Calculated properties

[PET-OMat-S (machine-learned potential)] YRu2GeC (Cmcm, #63): mean atomic volume = 15.8 Å³/atom
[TM] Hf3VN (Pm-3m, #221): ΔH_f = -0.67 eV/atom
[TASK] CsCl-type RuAl: DOS near E_F (about ±0.2 eV) = 0.707 states/eV per atom, Fermi velocity averaged over the Fermi surface = 6.239 10⁵ m/s
[SevenNet-l3i5 (machine-learned potential)] Pb2HgSSe2 (Cmc2_1, #36): frequency of the lowest Γ-point optical mode (negative values denote imaginary frequencies) = 25.89 cm⁻¹
[LDA] Cr2HfZr2S8 (C2/m, #12) (remark: doubtful: it includes the strain energy of another functional's geometry): ΔH_f = -1.31 eV/atom
[rigid-ion Morse (force field)] CaSc2O4 (Pnma, #62), +5.4% shear, axes [100] and [010]: elastic strain energy = 7.776 meV/atom, shear stress = 3.874 GPa
[r2SCAN-L] MoRh3Al2 (P4/mmm), +1.5% uniaxial strain along [001] (remark: doubtful: the average over energy may be far from the value at the Fermi level itself, and can even change the other way): DOS near E_F (about ±0.2 eV) = 0.420 states/eV per atom
[PET-OMat-S (machine-learned potential)] BaRh3Zn2 (P6/mmm) (remark: without LO-TO splitting): highest-frequency Γ mode without LO–TO splitting = 247 cm⁻¹